Calculated properties

Mn impurity at the Sigma 11 (332) symmetric tilt boundary about [11̄0] in fcc Cu (one Cu atom replaced by solute per 1.20 nm² of GB, 3.3 Å from the boundary plane) was studied in r2SCAN (remark: this method missed its lab check), where its ΔE_seg (bulk Cu substitutional reference, negative = exothermic segregation) equals -0.03 eV.
aluminum at the coincidence-lattice interface between the (001) faces of Cu and TiN (one impurity atom per 0.83 nm², near-coincidence match of 13:9 surface cells, in-plane rotation 33.7°, misfit accommodated by straining TiN 1.5% and 1.5%) was studied in PBEsol (remark: not checked against measurements; an idealized interface, with no sites tried inside the TiN), where its minimum segregation energy over all sites, relative to a substitutional site in bulk Cu (negative if bound) equals -0.22 eV.
Within RPBE, aluminum at the coincidence-lattice interface of copper (111) with the nitrogen-terminated (0001) face of WC-type TaN (one impurity atom per 0.66 nm², near-coincidence match of 4:3 surface cells, in-plane rotation 30°, misfit accommodated by straining TaN -0.6% and -0.6%) (remark: not checked against measurements; an idealized interface, with no sites tried inside the TaN) is found to have a minimum segregation energy over all sites, relative to a substitutional site in bulk Cu (negative if bound) of -0.58 eV.
Within r2SCAN, silver at the coincidence-lattice interface between Cu(111) and the C-terminated (1̄1̄1̄) face of cubic 3C-SiC (solute occupying the most compressed Cu site, one per 0.72 nm², surface cells matched 13:9, rotated by 13.9°, SiC strained -1.4% and -1.4%) (remark: not checked against measurements; an idealized interface, with no sites tried inside the SiC) is found to have a ΔE_seg (bulk Cu substitutional reference, negative = exothermic segregation) of 0.15 eV.